Computed values

| Crystal | Symmetry | Case | Functional | Remark | Result |
|---|---|---|---|---|---|
| amorphous SiO$_2$ with 4.1 OH/nm² | - | reaction AlMe3 → AlC2H6* + CH3* (AlMe3 = trimethylaluminium), 10 Pa gas pressure, 1.45 nm² cell | transition-state theory on rev-vdW-DF2//r2SCAN+rVV10 | this method missed its lab check on sticking probabilities; one patch of a glass that a learned potential made; the slab has a lower form; with estimated vibrations | log10 of the net rate per site in s⁻¹, ignoring competing reactions (150 °C) -22.3; log10 of the net rate per site in s⁻¹, ignoring competing reactions (250 °C) -18.2; log10 of the net rate per site in s⁻¹, ignoring competing reactions (350 °C) -15.5; log10 of the net rate per site in s⁻¹, ignoring competing reactions (450 °C) -13.4 |
| Si-Sn bond breaking by OH⁻(aq) in SiGeSn modeled as a SiF$_3$-SnH$_3$ cluster | - | 3 extra explicit H2O, [etchant] = 1 M, associative pathway | r2SCAN-D4/SMD//B3LYP-D4 | this method missed its lab check | Gibbs energy of the reactant complex relative to the separated reactants (25 °C) 33.3 kJ/mol; Gibbs energy of the first intermediate relative to the separated reactants (adduct, 25 °C) -67.8 kJ/mol; Gibbs energy of the second transition state relative to the separated reactants (Si-Sn breaks, 25 °C) -56.0 kJ/mol; Gibbs energy of the second intermediate relative to the separated reactants (with the bond broken and a new group on the center, 25 °C) -83.7 kJ/mol; Gibbs energy of the third transition state relative to the separated reactants (Si-O forms, 25 °C) -76.5 kJ/mol; Gibbs energy of the third intermediate relative to the separated reactants (with the bond broken and a new group on the center, 25 °C) -92.2 kJ/mol |
| the gas-phase reaction La(NMe2)3 → LaH(NMe2)2 + MeN=CH2 | - | - | CCSD(T)//PBE0-D3(BJ) | not checked against measurements | reaction enthalpy at 298 K 188.3 kJ/mol |
| amorphous HfO$_2$ with 6.7 OH/nm² | - | reaction [I]* + Hf(NMe2)4 → NMe2* + [I]Hf(NMe2)3 (Hf(NMe2)4 = tetrakis(dimethylamido)hafnium) at a full inhibitor layer of iodoethane (bound by EtI → C2H5* + I*; 1.7 per nm²), less one molecule per cell,, 1.19 nm² supercell | ωB97M-V//r2SCAN+rVV10 | not checked against measurements; from a constrained structure, not a true saddle; one patch of a glass that a learned potential made; the constraint may raise the top | transition-state energy (relative to the separated reactants) -0.41 eV; activation barrier (from the adsorbed state) 1.33 eV |
| low-density non-crystalline InGaZnO$_4$ (mass density 5.53 g/cm³) | - | O atom (bonded to 1 In, 1 Ga and 1 Zn; 3.29 Å from the defect) at interstitial H (charge +1; as a hydroxyl; nearest metals Zn at 2.6 Å, In at 2.7 Å, In at 2.8 Å, Ga at 3.2 Å and Ga at 3.2 Å) | r2SCAN | such values missed their lab check; a learned potential made the glass; includes a lasting rearrangement of the glass | quadrupole coupling C_Q of ¹⁷O 3.65 MHz; field-gradient asymmetry η 0.66 |
| cubic Si | Fd-3m | hafnium replacing silicon at the intrinsic stacking fault on the (111) plane, charge state 0 | PBEsol on rescaled r2SCAN geometries (VASP) | not checked against measurements; a lower structure may be missing | segregation energy (on the site nearest the fault plane, negative if bound) -0.696 eV; segregation energy (on the lowest site near the fault, negative if bound) -0.711 eV |
| gas-phase reaction IrCp(C2H4)2 → IrCp(C2H4) + C2H4 | - | - | a collision-limit estimate on ωB97M(2)//PBE0-D3(BJ) | not checked against measurements | log10 of an upper bound on the high-pressure rate constant in s⁻¹ (200 °C) -5.0; log10 of an upper bound on the high-pressure rate constant in s⁻¹ (300 °C) -0.9; log10 of an upper bound on the high-pressure rate constant in s⁻¹ (400 °C) 2.0 |
| cubic ZrN | Fm-3m | Si$_\text{Zr}$ defect, Δμ$_i$ ≤ 0 and vacancy E$_f$ ≥ 0 as the only bounds on the rich limits, no limits from other compounds | PBEsol on r2SCAN geometries | not checked against measurements | solution energy (Zr-rich, Si from bulk Si) 4.13 eV; solution energy (N-rich, Si from bulk Si) 1.16 eV |